formula; space group; system; theory; remark; result
sphalerite (ZnS); -; C_Zn center; DD-RSH-CAM; "a charge may not be stable; a further charge may be stable"; minimum stable charge q_min -2 e
acid dissociation [VO₂(C₄H₆O₆)(H₂O)₃]⁺(aq) ⇌ [VO(C₄H₄O₆)(OH)(H₂O)₂](aq) + H₂O + H⁺(aq); -; ligand, in any protonation state: L-tartrate; r²SCAN-D4/SMD//B3LYP-D4 with 12 explicit outer waters; "the same calculation in ωB97M-V/SMD missed its lab check; the method's mean absolute error on like measurements is 2.6 log units"; −log Ka at 25 °C -6.5
non-crystalline GeS₂; -; reaction S-S + NH3 → S-NH2 + H-S of one molecule with one S-S bond, typical single bond, r = 2.06 Å, attacked S (1 S, 1 Ge), leaving S (1 S, 1 Ge, 94° to the bond); r²SCAN+rVV10; "this method missed its lab check on reaction energies; a learned potential made the glass; includes a lasting rearrangement of the glass"; "ΔG of reaction at 25 °C, 1 bar per gas 1.01 eV; ΔG of reaction at 400 °C, 1 bar per gas 1.57 eV; ΔG of reaction at 900 °C, 1 bar per gas 2.26 eV"
single Sr atom on freestanding 1H-MoTe₂ monolayer with one Te vacancy in the top Te layer; -; -; rev-vdW-DF2 on r²SCAN+rVV10 geometries; the same calculation in r2SCAN+rVV10 missed its lab check; "−ΔE_ads at the most stable site, relative to the free atom 3.32 eV; transition-state energy for penetration relative to the free atom 1.33 eV; energy at the most stable site relative to an adatom on the pristine sheet -2.39 eV; relative energy of the pass-through transition state (zero: adatom on pristine sheet) 2.26 eV"
a-InGaZnO (In:Ga:Zn = 1:3:6); -; "O atom (bonded to 1 In, 2 Ga and 1 Zn; 3.68 Å from the defect) at an O vacancy holding one H (charge +1; as H on metal; the missing O was bonded to 3 In and 1 Zn; nearest metals In at 2.2 Å, In at 2.5 Å, Zn at 2.5 Å, In at 2.5 Å and In at 3.0 Å)"; HSE06 on r²SCAN geometries; "such values missed their lab check; a learned potential made the glass; the sign means little, as η is near 1"; ¹⁷O quadrupole coupling C_Q (eQV_zz/h) 1.94 MHz
amorphous In-Ga oxide (In:Ga = 1:2); -; O atom (bonded to 3 In at 2.08 to 2.15 Å), defect-free, quenched sample 3; DFT (r2SCAN); "such values missed their lab check; a learned potential made the glass"; "¹⁷O quadrupole coupling C_Q (eQV_zz/h) 5.01 MHz; ηQ 0.28"
rutile GeO₂; -; Tc_Ge center, charge +2, spin 1/2, about D2h symmetry, nucleus: O with 1 Tc at 1.88 Å and 2 Ge at 1.96 Å, 1.88 Å from the atom with the most spin, mean of 2 alike; hybrid DFT (HSE06); -; "¹⁷O isotropic hyperfine coupling constant 1.78 MHz; ¹⁷O dipolar hyperfine coupling T (A∥ = a_iso + 2T) 1.80 MHz; e²qQ/h for ¹⁷O 3.87 MHz; quadrupolar asymmetry parameter ηQ 0.19; spin density integrated over the atom's Voronoi cell -0.011 electrons; p-orbital spin population in the atom's PAW sphere -0.016 electrons"
amorphous In-Ga-Zn oxide (In:Ga:Zn = 1:4:1); -; "O atom (bonded to 3 Ga; 3.07 Å from the defect) at an O vacancy (charge +2; the missing O was bonded to 1 In and 2 Ga; nearest metals Ga at 2.1 Å, In at 2.1 Å, Ga at 2.6 Å, Ga at 3.0 Å and In at 3.5 Å)"; HSE06 on r²SCAN geometries; "such values missed their lab check; a learned potential made the glass"; ¹⁷O quadrupole coupling C_Q (eQV_zz/h) 6.89 MHz
GaSb; -; Ir_Ga center; G0W0 from r²SCAN + r²SCAN+rVV10 relaxation energies; "an unsure finite-size correction; spin-orbit coupling matters here, and is left out; less sure for a partly filled d or f shell; not converged with the cell's size; not checked against measurements"; ε(0/-) − Ev 0.65 eV
(100)-oriented HfF₄ surface; -; reaction Hf(NH2)2* + F* + NH3(g) → Hf(NH2)3* + HF(g) at a top Hf atom (originally bonded to 6 F), surface area of 1.52 nm² per cell; HSE06-D3(BJ)//r²SCAN+rVV10; not checked against measurements; reaction energy of the ligand uptake step 0.82 eV
adsorbate-free amorphous InGaZnO₄; -; "band of the antisymmetric C-H stretch of CH3 bonded to two Zn (the lower in wavenumber of 2 such; one mode per cell) at the reacting site after the step AlMe2* → AlMe* + Me* (earlier: AlMe3 monomer dissociates at its bond to Me), in-plane cell area of 1.2 nm²"; r²SCAN+rVV10; "one small patch, and a learned potential made the glass; the product may have lower forms"; "avg. bond length (stretching bonds) 1.100 Å; Cartesian force constant of the bonded pair projected onto the bond axis 29.1 eV/Å²"
ferroelectric orthorhombic (Pca2_1) Hf₀.₅Zr₀.₅O₂(001) sandwiched between RuAl(110) electrodes under short-circuit conditions; -; 8 cation planes thick, ordered alloy, CsCl-type RuAl strained to fit the film, abrupt single-domain model, polarization counted from cubic fluorite, with 1/2 O removed and 1/2 F added for each outermost cation at its top interface, polarized toward the top interface, at the interface that the polarization points toward; r²SCAN+rVV10; "not checked against measurements; the film reconstructed here"; "areal number density of film Zr to electrode Al contacts 7.6 per nm²; length of the shortest contact between zirconium in the film and aluminum in the electrode 2.86 Å; mean contact distance d(Zr_film–Al_electrode) 3.23 Å; areal number density of film Hf to electrode Al contacts 5.0 per nm²; length of the shortest contact between hafnium in the film and aluminum in the electrode 2.88 Å; mean contact distance d(Hf_film–Al_electrode) 3.05 Å"
hydroxylated monoclinic ZrO₂(001) surface (7.5 bridging OH/nm²); -; "C atom (in C6H16HfN2; bonded to 3 H and C; C-C 1.53 Å) of the adsorbed product of the step O-H* + O-Hf(NEtMe)3* → (O)2Hf(NEtMe)2* + HNEtMe (earlier: Hf(NEtMe)4 binds at O-H and loses NEtMe as HNEtMe), surface concentration Γ = 0.93 nm⁻²"; r²SCAN on r²SCAN+rVV10 geometries; the product may have lower forms; "ground-state Bader charge of C 0.01 e; atoms-in-molecules (AIM) charge on C with the core vacancy present and its charge counted -1.11 e; core-hole-induced increase in the adsorbate's Bader electron count (overestimates CT) 0.13"
a-La₂O₃/a-HfO₂ interface with a nearby oxygen vacancy; -; 0.5 Å into the amorphous La2O3 from interface 1, total charge 0, reaction: the O vacancy + H2 → 2 H on its cations; DFT (r2SCAN); "one path at one site in one model; the H2 is bound to the site; a doubtful saddle; no saddle lies above both ends; not checked against measurements"; energy of the transition state relative to the final state 2.39 eV
OsAl; Pm-3m; free-standing 1.47 nm diameter [100] nanowire, 38 atoms per repeat, as Al19Os19; DFT (r2SCAN); "magnetic here, unlike the bulk, perhaps spuriously; functionals differ widely on its moments"; "highest atom-resolved magnetic moment 0.62 μ_B; algebraically smallest magnetic moment on any atom (largest moment defined as positive) -0.26 μ_B; net magnetic moment per 38-atom cell (sum of atomic moments) 1.72 μ_B"
adsorbed Mo monomer on a pseudomorphic Ru double layer on Pt(111); -; -; transition-state theory on r²SCAN+rVV10; "not checked against measurements; the program warned about an electronic state; the added element's arrangement is assumed"; "jump rate per path along the easiest diffusion direction at 25 °C 30 s⁻¹; jump rate per path along the easiest diffusion direction at 100 °C 5000 s⁻¹; jump rate per path along the easiest diffusion direction at 250 °C 1.7e+06 s⁻¹; jump rate per path along the easiest diffusion direction at 400 °C 4.5e+07 s⁻¹"
O vacancy near the interface of amorphous Al₂O₃ on single-layer MoS₂; -; in a-Al₂O₃, 6.2 Å from interface 1, site bonded to 3 Al, EF at the monolayer MoS₂ VBM, referenced to molecular O₂; HISS; "one site in one model; not checked against measurements"; "formation energy for a defect charge of +1 4.51 eV; formation energy for a defect charge of 0 7.31 eV"
amorphous SiOCN with 11% H (modelled as Si40O40N18C10H14); -; reaction Si-O + CH3OH → Si-OCH3 + H-O of one molecule with one Si-O bond, at one 1.62 Å bond picked as typical, with the attacked Si bonded to 2 O and 2 N, and the leaving O to 2 Si at an angle of 130° to the bond; r²SCAN+rVV10; "this method missed its lab check on reaction energies; the glass is a bond-switching model"; "ΔG of reaction at 25 °C, 1 bar per gas 1.85 eV; ΔG of reaction at 400 °C, 1 bar per gas 2.59 eV; ΔG of reaction at 900 °C, 1 bar per gas 3.54 eV"
silicon (100) surface in the 2×1 reconstruction with one hydrogen atom bonded to each dimer atom; -; "Mn atom (in C5H5Mn; bonded to 5 C, and to Si of the surface) of the adsorbed product of the step Si-H* + MnCp2 → Si-Mn(C5H5)* + CpH, surface concentration Γ = 0.85 nm⁻²"; PBEsol ΔSCF on r²SCAN+rVV10 geometries; "its lab check passed, but had no case like this; its calibration, in a metal, may not carry over; the product may have lower forms; less sure, as electrons probably drifted into a level that the hole pulls down; about the mean of a spin-split line; less sure for a transition metal in a compound"; BE(Mn 2p3/2) relative to E_vac of the surface prior to adsorption (single-line experimental calibration) 645.13 eV
beta-Si₃N₄; -; Si_N–Mg_Si pair, 3-fold Si-coordinated N site, mean distance 1.73 Å, total magnetic moment 1 μB for q = +2 and 0 μB for q = +1, metastable configuration for q = +2; DFT (r2SCAN); such values missed their lab check; FWHM at 0 K of the luminescence from electron capture by a centre of charge +2 0.64 eV
amorphous In-Ga-Zn oxide (In:Ga:Zn = 3:2:1); -; "O atom (neighbours Zn at 1.95 Å (which has 5 O), In at 2.02 Å (5 O), In at 2.34 Å (6 O); 1.89 Å from the defect) at an O vacancy (charge +2; the missing O was bonded to 3 In and 1 Ga; nearest metals In at 2.1 Å, In at 2.5 Å, In at 2.5 Å, Ga at 2.8 Å and Ga at 3.7 Å), 1 eV broadening, energy scale calibrated to ZnO's measured peak"; r²SCAN with half a core hole; "not checked against measurements; a learned potential made the glass"; "oxygen K-edge photoabsorption cross section at peak 1 of 3 1.04 Mb; O K-edge XANES peak height (absolute cross section, 2nd of 3 peaks) 0.62 Mb; O K-edge XANES peak cross-section (peak 3 of 3) 0.65 Mb"
α-AlF₃(011̄2) with one extra AlF₃ formula unit; -; reaction Al(PEt3)* + 3 F* → AlF3(PEt3)(g) at the added Al atom (originally bonded to 5 F), surface area of 1.92 nm² per cell; r²SCAN+rVV10; "not checked against measurements; a state may be metastable"; energy to desorb the etch product 2.91 eV
(100)-oriented Si₀.₅Ge₀.₅ with a bare surface (tilted dimers, p(2×2) superstructure); -; "F atom (in F3S; bonded to S; F-S 1.60 Å) of reacted SF6 (split into F3S (on Ge), F (on Ge) and 2 × F (on Si)), surface concentration Γ = 0.82 nm⁻²"; HSE06 ΔSCF on r²SCAN+rVV10 geometries; "not checked against measurements; one random arrangement of the alloy; other products may be lower; less sure, as electrons probably drifted into a level that the hole pulls down"; F 1s BE shift (reference: F attached to S in SF₆ vapor) -3.86 eV
reactant complex of the gas-phase protolysis TaH3Cp2 + HBr → TaH2Cp2Br + H2; -; multiplicity = 1; ωB97X-D3(BJ); -; "interatomic distance R(Ta-H) for the bond cleaved during the reaction 1.78 Å; Mayer bond order for the tantalum–hydrogen bond that undergoes cleavage in the reaction 0.78; interatomic distance R(H-Br) for the bond cleaved during the reaction 1.48 Å; Mayer bond order for the hydrogen–bromine bond that undergoes cleavage in the reaction 0.81; distance between the Ta and Br atoms that become bonded in the reaction 4.11 Å; MBO of the Ta–Br bond that forms in the reaction 0.08"
bare Si₀.₂₅Ge₀.₇₅(001)-2×1; -; band of the scissor of SiH2 bonded to C and Si (one mode per cell) at the reacting site after the step SiH3CH3(g) → SiH2CH3* + H* (at the two atoms of one dimer (bare Si and bare Si)), in-plane cell area of 2.5 nm²; r²SCAN+rVV10; the product may have lower forms; "harmonic frequency ω 933 1/cm; harmonic frequency of the deuterated isotopologue (D replacing H) 689 1/cm"
diffusion of the interstitial C along the coincidence interface of NiAl(110) with Ru(0001); -; 8:15 lattice match, 30° rotation, strains of -0.2% and -2.2% in Ru; RPBE; "the same calculation in r2SCAN missed its lab check; an idealized interface"; "migration energy along [001] 1.69 eV; migration energy along [11̄0] 1.15 eV; excess migration barrier over bulk for the easiest direction 0.74 eV; migration barrier in the easiest direction minus the bulk's, plus the segregation energy -1.47 eV"
amorphous Al2O3 on amorphous SiO2; -; "Si atom (bonded to 4 O at 1.58 to 1.81 Å; 2.4 Å from the defect's centre; 4.5 Å into the amorphous SiO2 from the interface) at an O vacancy (charge +2; 2.9 Å into the amorphous SiO2 from the interface) in a stack"; r²SCAN ΔSCF on HSE06 geometries; "atoms' shifts narrowly missed their lab check; one small model of the interface; the frozen core made Si's shifts 12% too large in test molecules"; core-level shift (CLS) of Si 2p from its mean binding energy inside the pristine (defect-free) amorphous SiO₂ 2.59 eV
NbSi₂; P6₂22, No. 180; (0001) cleavage, C40 phase, cleavage at an interlayer spacing of 2.19 Å, mixed Nb/Si termination on both faces; DFT (r2SCAN); -; "broken-bond density 30.1 per nm²; P-wave modulus perpendicular to the plane 458 GPa"
a-InGaZnO (In:Ga:Zn = 1:1:2); -; "In atom (with a share of the trapped electrons; neighbours O at 2.12, 2.18 and 2.50 Å; nearest metal Zn at 2.68 Å; 3.03 Å from the defect) at an O vacancy holding one H (charge -1; as H on metal; the missing O was bonded to 2 In and 2 Zn; nearest metals Zn at 1.9 Å, In at 2.1 Å, Zn at 2.7 Å, In at 3.0 Å and Ga at 3.2 Å)"; LAK on r²SCAN geometries; "such values missed their lab check, which had only other elements; a learned potential made the glass; metals trap two of the electrons, and in HSE06 such forms are almost never as stable as charge +1"; "quadrupole coupling constant C_Q of ¹¹⁵In 413 MHz; ηQ 0.87"
reaction SiH₃CH₃* → CH₃* + SiH₃* on Si-terminated NiSi₂(111) precovered with 5.2 CH₂CHCH₂ per nm²; -; in-plane cell area 1.15 nm²; RPBE//rev-vdW-DF2; "the surface itself rearranges; the layer has a lower arrangement that the search missed; the barrier may be too high, as the path starts above the reactants' lowest state; the layer rearranges into a higher form than its reference, and a lower one may exist; the search may have missed a lower arrangement of the layer"; activation energy of the reverse reaction from the separately adsorbed products 3.17 eV
4H-SiC; P6₃mc, No. 186; B_Si–Al_Si pair, ground-state configuration in each charge state; DD-r²SCAN; not checked against measurements; "relaxation volume of the defect with charge -1, electron chemical potential at the VBM 0.4 Å^3; trace of the relaxation volume tensor for q = -1, EF at the CBM -0.1 Å^3; slope of defect formation energy vs. (001) biaxial tensile strain, charge state -1, Fermi level at VBM -5 meV/%; strain derivative of the defect formation energy for uniaxial stress along [100] (tensile strain positive), charge state -1, EF at the VBM, minimum over defect orientations -20 meV/%; upper limit over orientations of the formation energy vs. tensile strain slope, uniaxial stress along [100], charge -1, Fermi energy at the valence band edge 34 meV/%"
the reaction NH3* + F* → NH2* + HF* on Si-terminated ZrSi2(021) (axes c < a < b); -; -; optB88-vdW//rev-vdW-DF2; the same calculation in rev-vdW-DF2 missed its lab check; activation energy relative to the separately adsorbed reactants 1.07 eV